[MACE-MPA-0 (machine-learned potential)] YZrAu2Ge2 [P3m1, #156]: formation energy = -0.6 eV/atom
[GFN1-xTB (tight binding)] Ga7NP6 [I-4m2, #119]: lowest optical phonon at the zone centre (negative if imaginary) = 53.89 cm⁻¹
[BEEF-vdW] CaZrB4 [P6/mmm]: density of states within about 0.2 eV of the Fermi level = 0.281 states/eV per atom
[GFN1-xTB (tight binding)] In2Al2P3Sb [Pmm2, #25]: lowest optical phonon at the zone centre (negative if imaginary) = -47.78 cm⁻¹